Calculated properties

According to r²SCAN+SOC, a neutral B interstitial in CaPt3B in Pm (30-atom cell, from the pure elements) (remark: doubtful: it includes the strain energy of another functional's geometry) has a defect formation energy of 0.4 eV.
According to HSE06+D3(BJ), a neutral Hf vacancy (4-fold site) in Hf<sub>3</sub>ZrS<sub>5</sub>Te<sub>3</sub> in Pm, No. 6 (relative to the pure elements, supercell of 24 atoms) (remark: doubtful: it includes the strain energy of another functional's geometry) has a defect formation energy of 6.0 eV.
According to SevenNet-0+D3(BJ) (machine-learned potential), a neutral Ga vacancy (site 3 of 3) in Ga<sub>3</sub>AlP<sub>3</sub>As in Pmm2, No. 25 (relative to the pure elements, supercell of 32 atoms) has a defect formation energy of 2.6 eV.
According to SevenNet-0 (machine-learned potential), a neutral Sc vacancy in ScTiSnN in P-3m1, No. 164 (relative to the pure elements, supercell of 32 atoms) has a defect formation energy of 2.8 eV.
According to vdW-DF2, neutral antisite Si on the Ge sublattice (site 4 of 7) in Sn<sub>3</sub>Ge<sub>7</sub>Si<sub>6</sub> in R3m, No. 160 (relative to the pure elements, supercell of 48 atoms) (remark: doubtful: it includes the strain energy of another functional's geometry) has a defect formation energy of 0.0 eV.
According to LDA, a neutral N vacancy (site 2 of 2) in Y<sub>3</sub>Zr<sub>2</sub>N<sub>4</sub> in P-3m1, No. 164 (relative to the pure elements, supercell of 36 atoms) (remark: doubtful: it includes the strain energy of another functional's geometry) has a defect formation energy of 4.3 eV.
At the HSE06 level, neutral antisite In on the Sb sublattice (next to 2 Ga and 2 In) in InGaAsSb in Cm, No. 8 (relative to the pure elements, supercell of 36 atoms) shows a defect formation energy of 1.6 eV.
According to HSE06, a neutral Cs vacancy in Cs2BaSn2S4 in C2/m (27-atom cell, from the pure elements) (remark: doubtful: it includes the strain energy of another functional's geometry) has a defect formation energy of 2.1 eV.
According to r2SCAN, a neutral Sr-on-Mg antisite (next to 8 Mg, 2 Sr and 2 Zn) in SrMg4Zn in Pmma (24-atom cell, from the pure elements) has a defect formation energy of 0.7 eV.
According to HSE06, a neutral P vacancy in a sheet of ZrP<sub>2</sub>O<sub>6</sub>F<sub>2</sub> (relative to the pure elements, supercell of 33 atoms) has a defect formation energy of 13.5 eV.
According to PBEsol, neutral antisite N on the Zn sublattice in Ti<sub>3</sub>ZnN in P6<sub>3</sub>/mmc, No. 194 (relative to the pure elements, supercell of 30 atoms) has a defect formation energy of 0.5 eV.
At the HSE06 level, a neutral Na vacancy in NaTl<sub>3</sub>Br<sub>4</sub> in Cmmm, No. 65 (relative to the pure elements, supercell of 32 atoms) (remark: doubtful: it includes the strain energy of another functional's geometry) shows a defect formation energy of 3.6 eV.
At the SOGGA level, a neutral Bi vacancy in NaFe<sub>2</sub>BiO<sub>6</sub> in R3, No. 146 (relative to the pure elements, supercell of 40 atoms) (remark: doubtful: it includes the strain energy of another functional's geometry) shows a defect formation energy of 4.4 eV.
According to PBEsol, the neutral In self-interstitial in In<sub>3</sub>GaAl<sub>4</sub>N<sub>8</sub> in Pm, No. 6 (relative to the pure elements, supercell of 32 atoms) has a defect formation energy of 7.3 eV.
According to PET-OMat-S+D3(BJ) (machine-learned potential), a neutral missing Al atom (site 2 of 3) in orthorhombic Al3GaInN5 in Imm2, No. 44 (pure-element reservoirs, 50-atom supercell) has a defect formation energy of 9.5 eV.
At the PBEsol level, a neutral In-on-P antisite (site 3 of 3) in In5AlN3P3 in P3m1 (36-atom cell, from the pure elements) shows a defect formation energy of 3.5 eV.